HSE06+SOC predicts that holes in NaK₂BP₂ [C2/m, monoclinic] has a peak τ-scaled power factor σS²/τ at 300 K of 8.6 ×10¹⁰ W/(m K² s), a peak τ-scaled power factor σS²/τ at 600 K of 16 ×10¹⁰ W/(m K² s) and a peak τ-scaled power factor σS²/τ at 900 K of 22 ×10¹⁰ W/(m K² s).
r²SCAN+SOC gives holes in Li5NbO5 [C2/c] a peak τ-scaled power factor σS²/τ at 300 K of 23 ×10¹⁰ W/(m K² s), a peak τ-scaled power factor σS²/τ at 600 K of 34 ×10¹⁰ W/(m K² s) and a peak τ-scaled power factor σS²/τ at 900 K of 36 ×10¹⁰ W/(m K² s).
HSE06+SOC predicts that holes in ordered CdSe₀.₂₅S₀.₇₅ [R3m, rhombohedral] has a maximum power factor divided by relaxation time at 600 K with a Seebeck coefficient magnitude of at least 100 μV/K of 7.7 ×10¹⁰ W/(m K² s) and a maximum power factor divided by relaxation time at 900 K with a Seebeck coefficient magnitude of at least 100 μV/K of 18 ×10¹⁰ W/(m K² s).
r²SCAN+SOC gives holes in Na3TlO2 [Pnma] a peak τ-scaled power factor σS²/τ at 300 K of 11 ×10¹⁰ W/(m K² s), a peak τ-scaled power factor σS²/τ at 600 K of 19 ×10¹⁰ W/(m K² s) and a peak τ-scaled power factor σS²/τ at 900 K of 24 ×10¹⁰ W/(m K² s).